Calculated properties

## non-crystalline In–Ga–Zn oxide with [In]:[Ga]:[Zn] = 1:2:1, O atom (bonded to 2 Ga and 1 Zn at 1.88 to 1.95 Å), defect-free, quenched sample 7
r²SCAN results
remark: such values missed their lab check; a learned potential made the glass
electric quadrupole coupling constant C_Q of the O-17 nucleus: 5.57 MHz
EFG tensor asymmetry: 0.52

## N_O defect near the interface between amorphous HfO$_{2}$ and the amorphous InGaZn$_{4}$O$_{7}$ beneath it, 2.9 Å into the amorphous InGaZn4O7 from interface 2, at a site bonded to 1 Ga + 3 Zn
HSE06 results
remark: one site in one model; the glass itself may hold the carrier; includes a wider rearrangement of the stack; not converged with the cell's size; its depth differs with its charge; this method missed its lab check; includes rebonding
vertical transition level relative to the a-InGaZn$_{4}$O$_{7}$ valence band maximum, q = +3 → +4: 0.53 eV
ionic relaxation energy in charge state +4 after a vertical transition from charge state +3: 1.54 eV
mass-weighted structural difference between the equilibrium geometries in charge states +4 and +3: 8.4 amu^½ Å